First-principles data

| formula | symmetry | case | theory | energy released on O2 uptake [eV per molecule] | gravimetric O2 uptake in the first step [%] |
|---|---|---|---|---|---|
| Li2PdPt | P-6m2, No. 187 | species: O2 | optB86b-vdW | 9.36 | 1.0 |
| Ca2PdSiC6 | P-6m2, No. 187 | species: O2 | r2SCAN | 10.93 | 6.5 |
| V3CP | Cmcm | species: O2 | r2SCAN | 7.99 | 2.0 |
| SrTl3 | Pm-3m, No. 221 | species: O2 | r2SCAN | 9.22 | 2.3 |
| CaTe3 | Im-3m | species: O2 | r2SCAN+rVV10 | 5.41 | 3.8 |
| ZrTcSb | I4/mmm, No. 139 | species: O2 | r2SCAN | 9.84 | 5.1 |
| YTh2Sb2Te | P3m1, No. 156 | species: O2 | r2SCAN | 12.37 | 1.2 |
| LiBeP | P4/nmm, No. 129 | species: O2 | r2SCAN+rVV10 | 10.55 | 34.1 |
| HfTe3 | P21/m | species: O2 | rev-vdW-DF2 | 8.60 | 2.3 |
| Sr2Bi2IBr | P4mm, No. 99 | species: O2 | rev-vdW-DF2 | 8.63 | 0.6 |
| BaCaPt | Pnma, No. 62 | species: O2 | r2SCAN | 12.19 | 1.1 |
| B2 Mg0.5Hg0.5 | - | species: O2 | r2SCAN | 10.99 | 7.1 |
| La3InAl2H18 | P-3, No. 147 | species: O2 | r2SCAN | 10.06 | 8.0 |